DFT results

Compound & Symmetry & Functional & Result \\
\hline
SnIn2ZnSr & I4mm & DFT (r2SCAN) & total DOS at the Fermi energy calculated with SOC 0.21 per eV per atom \\
PdPt6Zn & P4/mmm & DFT (r2SCAN) & Drude plasma frequency 5.68 eV; √⟨v_F²⟩ 4.17 ×10⁵ m/s; product of electrical resistivity ρ and carrier mean free path λ 7.02 ×10⁻¹⁶ Ω m²; minimum plasma energy ħω_p 5.22 eV; plasma frequency along the direction where it is highest 5.89 eV; product of bulk resistivity and mean free path (ρ0λ) along the optimal axis 6.72 ×10⁻¹⁶ Ω m² \\
SnCsS3 & P-1 & r2SCAN+rVV10 & elastic constant C44 8.0 GPa; elastic constant C55 20.3 GPa; elastic constant C66 8.9 GPa; elastic constant C14 -2.1 GPa; elastic constant C15 -0.8 GPa; elastic constant C16 1.9 GPa \\
SnGaAgSe4 & I-4 & r2SCAN+rVV10 & effective mass of conduction electrons within the a–b plane 0.16 m₀; electron effective mass along [001] 0.25 m₀ \\